Calculated properties

La4CeTh3N8 (R-3m); r²SCAN; N 2p contribution to N(EF) in states per eV per N atom 0.051